crystal & case & functional & remark & result \\
\hline
OH-terminated amorphous SiO2 (4.1 OH nm⁻²) & Ge2H6 adsorbed, supercell area of 1.45 nm² & transition-state theory on ωB97M-V//r2SCAN+rVV10 & not checked against measurements; one patch of a glass that a learned potential made; the slab has a lower form & Arrhenius activation energy of molecular desorption (250 °C) 0.47 eV; log10 of the rate constant of molecular desorption in s⁻¹ (150 °C) 10.1; log10 of the rate constant of molecular desorption in s⁻¹ (250 °C) 11.2; log10 of the rate constant of molecular desorption in s⁻¹ (350 °C) 11.9; log10 of the rate constant of molecular desorption in s⁻¹ (450 °C) 12.4 \\
bare (111) face of copper & RuO4 adsorbed on a full inhibitor layer of butylamine (bound by BuNH2 → C4H10N* + ½ H2; 6.1 per nm²), supercell area of 1.48 nm² & transition-state theory on optB88-vdW//r2SCAN+rVV10 & not checked against measurements; it binds more strongly between the inhibitors; the adsorbed precursor is ionized, so this holds only at about one per cell; with estimated vibrations & Arrhenius activation energy of molecular desorption (250 °C) 0.73 eV; log10 of the rate constant of molecular desorption in s⁻¹ (150 °C) 6.6; log10 of the rate constant of molecular desorption in s⁻¹ (250 °C) 8.3; log10 of the rate constant of molecular desorption in s⁻¹ (350 °C) 9.4 \\
non-crystalline Si3N4 with 4.3 surface NH2 and 4.3 surface NH per square nanometer & MoO2Br2 adsorbed on a full inhibitor layer of acetylacetone (enol) (bound by Hacac + NH2* → C5H7O2* + NH3; 3.4 per nm²), less one molecule per cell,, supercell area of 1.16 nm² & transition-state theory on HSE06-D3(BJ)//r2SCAN+rVV10 & not checked against measurements; one patch of a glass that a learned potential made; the slab has a lower form; with estimated vibrations & Arrhenius activation energy of molecular desorption (400 °C) 0.95 eV; log10 of the rate constant of molecular desorption in s⁻¹ (250 °C) 8.1; log10 of the rate constant of molecular desorption in s⁻¹ (400 °C) 10.2; log10 of the rate constant of molecular desorption in s⁻¹ (550 °C) 11.4 \\
OH-terminated amorphous HfO2 (6.7 OH nm⁻²) & HfCl4 adsorbed on a full inhibitor layer of (dimethylamino)trimethylsilane (bound by SiMe3(NMe2) + H* → SiC3H9* + C2H7N; 2.5 per nm²), less one molecule per cell,, supercell area of 1.19 nm² & transition-state theory on HSE06-D3(BJ)//r2SCAN+rVV10 & not checked against measurements; one patch of a glass that a learned potential made; with estimated vibrations & Arrhenius activation energy of molecular desorption (250 °C) 2.70 eV; log10 of the rate constant of molecular desorption in s⁻¹ (150 °C) -14.0; log10 of the rate constant of molecular desorption in s⁻¹ (250 °C) -7.8; log10 of the rate constant of molecular desorption in s⁻¹ (350 °C) -3.6 \\
bare Ru(0001) & AlCl3 adsorbed on a full inhibitor layer of aniline (bound by aniline → C6H6N* + ½ H2; 1.9 per nm²), less one molecule per cell,, 1.57 nm² cell & transition-state theory on optB88-vdW//r2SCAN+rVV10 & not checked against measurements; with estimated vibrations & Arrhenius activation energy of molecular desorption (250 °C) 2.42 eV; log10 of the rate constant of molecular desorption in s⁻¹ (150 °C) -11.8; log10 of the rate constant of molecular desorption in s⁻¹ (250 °C) -6.3; log10 of the rate constant of molecular desorption in s⁻¹ (350 °C) -2.5 \\
model native oxide of Cu: Cu2O(100), bridging OH coverage 5.6 per nm² & butanal adsorbed, supercell area of 1.43 nm² & transition-state theory on rev-vdW-DF2//r2SCAN+rVV10 & not checked against measurements & Arrhenius activation energy of molecular desorption (250 °C) 0.52 eV; log10 of the rate constant of molecular desorption in s⁻¹ (150 °C) 10.6; log10 of the rate constant of molecular desorption in s⁻¹ (250 °C) 11.8; log10 of the rate constant of molecular desorption in s⁻¹ (350 °C) 12.6; log10 of the rate constant of molecular desorption in s⁻¹ (450 °C) 13.1 \\
bare (111) face of rhodium & H2 adsorbed, supercell area of 0.99 nm² & transition-state theory on optB88-vdW//r2SCAN+rVV10 & not checked against measurements; its electronic state is in doubt; r2SCAN+rVV10's magnetism here may be an artefact; the adsorbed molecule has a nearly broken bond & Arrhenius activation energy of molecular desorption (250 °C) 0.32 eV; log10 of the rate constant of molecular desorption in s⁻¹ (150 °C) 10.2; log10 of the rate constant of molecular desorption in s⁻¹ (250 °C) 11.0; log10 of the rate constant of molecular desorption in s⁻¹ (350 °C) 11.5; log10 of the rate constant of molecular desorption in s⁻¹ (450 °C) 11.8 \\
bare (110) face of tungsten & HfCl4 adsorbed on a full inhibitor layer of hexanethiol (bound by HexSH → C6H13S* + ½ H2; 6.1 per nm²), less one molecule per cell,, supercell area of 1.48 nm² & transition-state theory on r2SCAN+rVV10 & not checked against measurements; the reference layer relaxed to a lower form; with estimated vibrations & Arrhenius activation energy of molecular desorption (250 °C) 0.36 eV; log10 of the prefactor of molecular desorption in s⁻¹ (250 °C) 16.5; log10 of the rate constant of molecular desorption in s⁻¹ (150 °C) 12.2; log10 of the rate constant of molecular desorption in s⁻¹ (250 °C) 13.0 \\
bare (110) face of molybdenum & MoO2Cl2 adsorbed on a full inhibitor layer of methanesulfonic acid (bound by MeSO3H → CH3SO3* + ½ H2; 5.9 per nm²), less one molecule per cell,, supercell area of 1.54 nm² & transition-state theory on rev-vdW-DF2//r2SCAN+rVV10 & not checked against measurements; the reference layer relaxed to a lower form; with estimated vibrations & Arrhenius activation energy of molecular desorption (400 °C) 1.02 eV; log10 of the rate constant of molecular desorption in s⁻¹ (250 °C) 8.3; log10 of the rate constant of molecular desorption in s⁻¹ (400 °C) 10.5; log10 of the rate constant of molecular desorption in s⁻¹ (550 °C) 11.9 \\
TiN(111) + 1 ML O (next-layer N sites) + 1/3 ML H (on O) & butylphosphonic acid adsorbed, supercell area of 0.93 nm² & transition-state theory on optB88-vdW//r2SCAN+rVV10 & not checked against measurements & Arrhenius activation energy of molecular desorption (250 °C) 1.60 eV; log10 of the rate constant of molecular desorption in s⁻¹ (150 °C) 0.7; log10 of the rate constant of molecular desorption in s⁻¹ (250 °C) 4.4; log10 of the rate constant of molecular desorption in s⁻¹ (350 °C) 6.8; log10 of the rate constant of molecular desorption in s⁻¹ (450 °C) 8.6 \\
OH-terminated amorphous Al2O3 (7.2 OH nm⁻²) & 1,2,4-triazole adsorbed, supercell area of 1.11 nm² & transition-state theory on ωB97M-V//r2SCAN+rVV10 & not checked against measurements; includes a surface proton's move; one patch of a glass that a learned potential made; the slab has a lower form & Arrhenius activation energy of molecular desorption (250 °C) 1.47 eV; log10 of the rate constant of molecular desorption in s⁻¹ (150 °C) 0.4; log10 of the rate constant of molecular desorption in s⁻¹ (250 °C) 3.8; log10 of the rate constant of molecular desorption in s⁻¹ (350 °C) 6.0; log10 of the rate constant of molecular desorption in s⁻¹ (450 °C) 7.6 \\
amorphous Si2N2O surface terminated with 1.7 NH2, 3.4 OH and 3.4 NH groups per nm² & aniline adsorbed, supercell area of 1.18 nm² & transition-state theory on optB88-vdW//r2SCAN+rVV10 & not checked against measurements; one patch of a glass that a learned potential made; the slab has a lower form & Arrhenius activation energy of molecular desorption (250 °C) 0.81 eV; log10 of the rate constant of molecular desorption in s⁻¹ (150 °C) 7.5; log10 of the rate constant of molecular desorption in s⁻¹ (250 °C) 9.4; log10 of the rate constant of molecular desorption in s⁻¹ (350 °C) 10.6; log10 of the rate constant of molecular desorption in s⁻¹ (450 °C) 11.5 \\